C<sub>4</sub>H<sub>6</sub>Te<sub>2</sub> (Fdd2)
functional: LAK
remark: doubtful
conduction-band effective mass: 1.63 m_0

CIN (Pmmn)
functional: r2SCAN-L
conduction-band effective mass: 1.21 m_0

GeH<sub>3</sub>BCl<sub>5</sub>PSn (P2<sub>1</sub>/m), P = 1 GPa
functional: r2SCAN+rVV10
conduction-band effective mass: 1.03 m_0

SrB2PtO6 (R-3), -2.4% biaxial strain in the (0001) plane
functional: mBJ
conduction-band effective mass: 2.10 m_0

SnH<sub>8</sub> (I-4m2), P = 1 GPa
functional: GLLB-SC
conduction-band effective mass: 0.52 m_0

Rb4Te3Se (Pm), -1.5% biaxial strain in the (001) plane
functional: rMS-RPBEl
conduction-band effective mass: 1.00 m_0

C<sub>4</sub>H<sub>16</sub>B<sub>5</sub>NO<sub>11</sub> (P1), (001)-plane biaxial strain: +1.5%, cell clamped out of plane
functional: r2SCAN+D3(BJ)
remark: doubtful: the cell isn't fully relaxed
conduction-band effective mass: 0.71 m_0

UBi<sub>2</sub>O<sub>6</sub> (P-3m1), +3% equibiaxial strain in (0001)
functional: r2SCAN+D4
conduction-band effective mass: 3.89 m_0

Na<sub>2</sub>YBiTe<sub>4</sub> (P2/m)
functional: vdW-DF-C09
conduction-band effective mass: 0.19 m_0

Cu<sub>2</sub>SO<sub>3</sub> (P2<sub>1</sub>/c)
functional: r²SCAN
conduction-band effective mass: 1.90 m_0

Ca<sub>3</sub>N<sub>2</sub> (P6<sub>3</sub>/mmc)
functional: GLLB-SC
conduction-band effective mass: 0.33 m_0

Na<sub>5</sub>PO<sub>4</sub>Te (P4/nmm)
functional: r2SCAN+D4
conduction-band effective mass: 0.37 m_0

C4O2S4 (P21/c), at 0.5 GPa
functional: rVV10
conduction-band effective mass: 3.08 m_0

Cs<sub>5</sub>AuCl<sub>4</sub> (C2/m)
functional: r²SCAN
remark: doubtful
conduction-band effective mass: 1.44 m_0

C<sub>4</sub>H<sub>4</sub>I<sub>2</sub>ZnN<sub>2</sub> (Imma), P = 6 GPa
functional: optB88-vdW
conduction-band effective mass: 0.88 m_0

As<sub>4</sub>SnS<sub>8</sub> (F-43m), P = 4.5 GPa
functional: TASK
remark: doubtful
conduction-band effective mass: 0.45 m_0

SrTaAsO<sub>6</sub> (P312)
functional: GGA-PBEsol
conduction-band effective mass: 0.58 m_0

C<sub>2</sub>H<sub>5</sub>O<sub>3</sub>Re (P2<sub>1</sub>/c), P = 4.5 GPa
functional: SCAN
conduction-band effective mass: 3.76 m_0

KSbF<sub>4</sub> (C2)
functional: HSE
conduction-band effective mass: 1.44 m_0

SnTiO<sub>3</sub> (I4/m)
functional: r²SCAN
conduction-band effective mass: 1.08 m_0

C9H8BrNS (P-1), pressurized to 0.5 GPa
functional: TASK
remark: doubtful: the cells may differ in a second way, such as a distortion that only some of them made, so their differences needn't come from the stated change
conduction-band effective mass: 2.29 m_0

CsIO3 (R3m), -1.6% biaxial strain in the (0001) plane
functional: mBJ
conduction-band effective mass: 0.61 m_0

Nb<sub>2</sub>SbO<sub>7</sub>F (Cmmm), +3% equibiaxial strain in (001)
functional: HSE
conduction-band effective mass: 0.31 m_0

Cd<sub>4</sub>S<sub>2</sub>SeTe (C2)
functional: GGA-PBEsol
conduction-band effective mass: 0.07 m_0